Computed values

compound; symmetry; method; remark; net moment [μB/atom]
Mg₂ZnBN₃; Pmmm, orthorhombic; r2SCAN+rVV10; -; 0.00
RbCuO; Pnma, orthorhombic; HSE; -; 0.00
KBN; P-6, hexagonal; r²SCAN; -; 0.00
Mg₃PdPt₂; P4/mmm, tetragonal; r²SCAN; -; 0.00
Pd₄CuAl₃; Im-3m, cubic; GGA-PBEsol; -; 0.00
BaScSiP₃; Cmcm, orthorhombic; r2SCAN+rVV10; -; 0.00
KNaMgGeO₄; I-4, tetragonal; GGA-PBEsol; -; 0.00
α-quartz GeO2; P3121; r²SCAN; -; 0.00
Zr₃TlC; Pm-3m, cubic; r²SCAN; -; 0.00
KCoO2; P4/nmm; r2SCAN+U; the magnetic order is undecided; 0.00
BaH₂SiP₄O₁₄; P-1, triclinic; r²SCAN; -; 0.00
magnesium tin nitride; R-3m, rhombohedral; HSE; -; 0.00